Crystal & Space group & System & Functional & Remark & Result \\
\hline
Ga4Co2RuY & R-3m & (10-10) facet, film 3.5 angstroms in thickness & DFT-HSE06 & doubtful & workfunction 3.92 eV \\
Cu3NiCoPt & Cm & - & DFT-r2SCAN & - & density of states within about 0.4 eV of the Fermi energy 0.657 states/eV per atom; DOS spin polarization near E_F -43.67 %; maximum spin magnetic moment on a single atom 2.031 Bohr magnetons; energy of mixing ΔE_mix (reference states: PtNi2Cu3 and PtCo2Cu3, both in space group Amm2) -0.088 meV/atom \\
NiAs-type aluminum arsenide & P63/mmc & Ge incorporated on the Al sublattice, substituted fraction x = 1/24 & r²SCAN+rVV10 & - & density of states within about 0.4 eV of the Fermi energy 0.196 states/eV per atom \\
InRu4Sc5 & P4/mmm & (110) facet, film 6.8 angstroms in thickness & DFT-HSE06 & doubtful: it includes the strain energy of another functional's geometry & surface energy σ 1.97 J m⁻² \\
Sc2O & I41/amd & (110) surface, 10.8 Å film & r²SCAN+D3(BJ)-ATM & - & theoretical band gap 0.00 eV \\
Pd13Ni2 & P-1 & (010) surface, 12.6 Å film & DFT-r2SCAN & - & average nearest-neighbor distance ⟨d_NN⟩ 2.651 Å; separation of the film's two opposite outermost atomic planes 11.94 Å; min. internuclear distance 2.548 Å \\
Pb4ZnSn3Se4Te4 & C2/m & - & DFT-PBEsol & - & heat of formation -0.34 eV/atom \\
LaNiAu2 & Cmcm & (001) surface, 15.0 Å film & r²SCAN+rVV10 & - & workfunction 4.41 eV \\
TiRuCoAl & F-43m & (110) surface, 4.2 Å film & DFT-PBEsol & - & workfunction 4.65 eV \\
cadmium oxide & - & (101) film, roughly 10 Å in thickness, outermost Cd sites occupied by Mg & HLE17 & - & electron affinity (EA) 4.74 eV \\
iron(II,III) oxide & Amm2 & B incorporated on the Fe sublattice (site 1 of 2), substituted fraction x = 1/18 & HISS & - & total spin magnetic moment of the cell 5 Bohr magnetons; maximum spin magnetic moment on a single atom 4.173 Bohr magnetons \\
Mo3NbTi2N6 & R3 & - & vdW-DF3-opt2 & - & density of states within about 0.4 eV of the Fermi energy 0.354 states/eV per atom \\